At the HSE06 level, Pt2Mo-type Ni2V (No. 71) shows a formation energy of -0.14 eV/atom.
According to r²SCAN, BiBa2SbO6 (No. 8) (2/2 superlattice) has a mean electron effective mass of 0.27 m_e.
At the MS-PBEl level, CoSn2 (I4/mcm) shows a density of states within about 0.4 eV of the Fermi level of 0.500 states/eV per atom.
According to TM, the Na-Sr-Hg-Bi compound NaSrHgBi (No. 216) has a calculated band gap of 0.38 eV.